Ge5Si2C (space group Cmm2), neutral Ge interstitial, 32-atom cell | DFT (r2SCAN) | largest displacement of a host atom: 0.260 Å
Nb5Pd2 intermetallic (space group I4/mmm, tetragonal), H_i⁰, 35-atom supercell | DFT (r2SCAN) | largest displacement of a host atom: 0.068 Å
Fe15Pd (space group Pm-3m), neutral Fe vacancy (site 4 of 4), 32-atom cell | DFT (r2SCAN) | largest displacement of a host atom: 0.115 Å
hafnium gallium nitride (Hf3GaN) (space group Cmcm, orthorhombic), V_Hf⁰ (15-fold site), 30-atom supercell | DFT (r2SCAN) | largest displacement of a host atom: 0.208 Å
Si3CGe2 (space group C2221), neutral Si vacancy (next to 1 C), 24-atom cell | DFT (r2SCAN) | largest displacement of a host atom: 0.351 Å
zirconium gallium carbide (Zr3GaC2) (space group P6_3/mmc, hexagonal), Zr_i⁰, 36-atom supercell | DFT (r2SCAN) | largest displacement of a host atom: 1.914 Å
Zr2TiMo3N6 (space group P312), neutral N vacancy, 36-atom cell | DFT (r2SCAN) (remark: doubtful: the cells may differ in a second way, such as a distortion that only some of them made, so their differences needn't come from the stated change) | largest displacement of a host atom: 0.190 Å
potassium indium phosphide (KInP) (space group C2/m, monoclinic), Li_i⁰, 36-atom supercell | DFT (r2SCAN) | largest displacement of a host atom: 0.274 Å
TiNbPdZn intermetallic (space group P4mm, tetragonal), O_i⁰, 32-atom supercell | DFT (r2SCAN) | largest displacement of a host atom: 0.359 Å
Y2RuPt3Ga4 (space group P-4m2), neutral Y interstitial, 30-atom cell | DFT (PBEsol) | largest displacement of a host atom: 1.595 Å
SrMg4In8 (space group C2/m), neutral Mg interstitial, 26-atom cell | DFT (r2SCAN) | largest displacement of a host atom: 0.663 Å
CoPtNi2 intermetallic (space group I-4m2, tetragonal), N_i⁰, 32-atom supercell | DFT (r2SCAN) | largest displacement of a host atom: 0.172 Å